First-principles data

Compound & System & Method & Remark & net Bader charge of the hafnium atom in the ground state [e] & Bader charge on Hf in the core-hole state, including the charge of the hole [e] & Highest minus lowest initial-state Hf 4f7/2 core-level shift (CLS) among like atoms [eV] \\
\hline
HfO$_2$($\bar{1}$11) (monoclinic, hydroxylated, 2.3 terminal OH nm⁻² + 2.3 bridging OH nm⁻²) & surface Hf atom (bonded to 6 O, and to Br of the adsorbate; 1.6 Å below the adsorbate-free surface's top heavy atom; one of 3 alike) beside intact adsorbed HfBr4, adsorbed at an areal density of 0.76/nm² & r2SCAN on r2SCAN+rVV10 geometries & at best metastable, as a reacted form is lower; a bond of the surface opens & 2.62 & 2.72 & 0.20 \\